First-principles data

Task: estimate the PBEsol result for tetragonal RbNa<sub>2</sub>VO<sub>4</sub> (I-42m, No. 121) (remark: doubtful).
Answer: m<sub>h</sub>* (harmonic average over directions) 3.496 m_0

Q: What does PBEsol give for double perovskite Ca<sub>2</sub>LaNbO<sub>6</sub> (remark: doubtful)?
A: The m<sub>h</sub>* (harmonic average over directions) is 3.268 m_0.

Q: What does rSCAN give for orthorhombic Li<sub>2</sub>MgI<sub>4</sub> (Cmmm, No. 65) (remark: doubtful)?
A: The m<sub>h</sub>* (harmonic average over directions) is 0.776 m_0.

Task: estimate the r2SCAN result for hexagonal CuCN (P6mm, No. 183) (under biaxial strain of +1.2% in the (11-20) plane).
Answer: m<sub>h</sub>* (harmonic average over directions) 2.222 m_0, E<sub>strained</sub> − E<sub>unstrained</sub> 4.176 meV/atom and average in-plane stress (σ<sub>xx</sub> + σ<sub>yy</sub>)/2 (tensile > 0) 3.721 GPa